Computed values

| compound | symmetry | system | functional | remark | result |
|---|---|---|---|---|---|
| S$_4$SnY$_5$ | I4/m | (001) facet, 11.2 Å thick layer | DFT-r2SCAN | - | average DOS within approximately ±0.2 eV of the Fermi level 0.309 states/eV per atom |
| CuPd$_9$Pt$_2$ | P4/mmm | - | DFT-r2SCAN | - | unit-cell edge length a 3.894 Å; c-axis lattice parameter 11.64 Å |
| Si$_4$Zr$_5$ | P6$_3$/mcm | In-on-Si substitution (13-fold site), site fraction 1/16 | r2SCAN+SOC | doubtful: it includes the strain energy of another functional's geometry | energy of substitution 1.17 eV |
| AcBrFI | R3m | two-dimensional structure, 1L | r2SCAN+D3(BJ)+SOC | - | hole effective mass m$_h$* harmonically averaged over directions 0.654 m0 |
| CsRb2I3Br6 | C2/m | - | DFT-PBEsol | - | effective mass of electrons 0.74 m0 |
| As$_5$B$_2$Ga$_4$Sb | P3m1 | - | PET-OMat-S (machine-learned potential) | - | modulus of rigidity (Hill average) 35.99 GPa; VRH-averaged elastic modulus E 91.41 GPa; C$_{11}$ 107.0 GPa; C$_{12}$ 33.23 GPa; C$_{13}$ 44.86 GPa; C$_{33}$ 146.4 GPa |
| Mo$_2$S$_4$Te$_2$W | Cm | two-dimensional structure, 1L | r2SCAN+D3(BJ) | - | E$_{vac}$ − E$_{VBM}$ 5.45 eV |
| CaGe$_3$Mg$_4$ | P4/mmm | - | DFT-HSE06 | - | average DOS within approximately ±0.4 eV of the Fermi level 0.134 states/eV per atom |
| ordered Hg$_{0.25}$Zn$_{0.75}$Te | P1 | - | DFT-r2SCAN | - | unit-cell edge length a 4.393 Å; cell parameter along the b axis 7.623 Å; c-axis lattice parameter 7.635 Å |
| Al$_9$BaFe$_2$ | P6/mmm | Pt-on-Fe substitution, site fraction 1/4 | DFT-PBEsol | - | average DOS within approximately ±0.4 eV of the Fermi level 0.424 states/eV per atom |
| Al$_2$CuMgPd$_2$Y$_3$ | Amm2 | (010) facet, 6.2 Å thick layer | r2SCAN+rVV10 | - | surface energy σ 1.64 J/m2 |
| BaGe$_6$Ir$_4$ | I-42m | (001) facet, 9.0 Å thick layer | DFT-HSE06 | - | work function 4.12 eV |
| Pt2B | - | (10-11) film, about 10 Å thick, with Au for the outermost Pt | DFT-r2SCAN | - | average DOS within approximately ±0.2 eV of the Fermi level 0.272 states/eV per atom |
| As$_2$Cu$_2$U | P-3m1 | - | DFT-PBEsol | - | unit-cell edge length a 4.002 Å; c-axis lattice parameter 6.470 Å |
| Co3Cu4 | I4mm | (100) surface, 5.0 Å film | DFT-PBEsol | doubtful: the cells may differ in a second way, such as a distortion that only some of them made, so their differences needn't come from the stated change | work function 4.65 eV |
| AsScSe | Pnma | (001) facet, 9.0 Å thick layer | TASK | - | E$_{vac}$ − E$_{VBM}$ 4.61 eV |
| calcium magnesium tungstate | P2$_1$/c | (010) facet, 11.1 Å thick layer | r2SCAN+D3(BJ)-ATM | - | E$_{vac}$ − E$_{VBM}$ 5.84 eV |
| Al$_5$AsP$_2$Sb$_2$ | Imm2 | - | SevenNet-0 (machine-learned potential) | - | heat of formation -0.39 eV/atom |
| Zr4CSb2As | - | (11-20) film, about 7 Å thick, with Sn for the outermost Sb | HSE03 | - | average DOS within approximately ±0.2 eV of the Fermi level 0.706 states/eV per atom |
| Al$_3$BNP$_3$ | Cm | (010) facet, 3.5 Å thick layer | DFT-HSE06 | - | calculated minimum direct band gap 3.149 eV |
| AuBa$_2$IO$_2$ | R-3m | - | DFT-r2SCAN | - | heat of formation -2.14 eV/atom |
| Ti3In | Pm-3m | (111) surface, 4.7 Å film | DFT-HSE06 | - | average DOS within approximately ±0.2 eV of the Fermi level 1.284 states/eV per atom |
| Mg$_4$S$_4$SeZn | Cm | - | HLE17 | - | effective mass of electrons 0.28 m0 |
| Al$_3$Au$_7$La$_2$ | P2/m | Pb-on-Al substitution (next to 2 Al and 6 Au), site fraction 1/6 | DFT-HSE06 | - | average DOS within approximately ±0.4 eV of the Fermi level 0.349 states/eV per atom |
| SnPtO4 | - | sheet | HSEsol | - | E$_{vac}$ − E$_{CBM}$ 4.89 eV |
| Pt2Si | P31m | Sc substituting for Pt (4-fold site), 1 in 18 | PET-OMat-S (machine-learned potential) | - | energy of substitution -0.18 eV |
| LiO$_6$RuSr$_2$ | Fm-3m | - | DFT (LDA) | - | average DOS within approximately ±0.4 eV of the Fermi level 0.475 states/eV per atom |
| Mg$_2$Ni$_3$Sc$_3$ | P6$_3$/mcm | neutral vacant Mg site, relative to the pure elements, supercell of 32 atoms | DFT-r2SCAN | - | E$_f$ 1.55 eV |
| AlCo$_2$SbTa$_2$ | I-42d | neutral vacant Co site, relative to the pure elements, supercell of 24 atoms | DFT-HSE06 | doubtful: it includes the strain energy of another functional's geometry | E$_f$ 3.24 eV |
| BaGe$_2$NiSn | I4mm | (100) facet, 9.1 Å thick layer | BEEF-vdW | - | calculated band gap E$_g$ 0.00 eV |
| F$_3$HgNa | R3c | neutral vacant Na site, relative to the pure elements, supercell of 40 atoms | DFT (LDA) | doubtful: it includes the strain energy of another functional's geometry | E$_f$ 5.74 eV |
| Ir$_6$Ta$_7$ | R-3m | - | r2SCAN+SOC | - | average DOS within approximately ±0.4 eV of the Fermi level 0.751 states/eV per atom |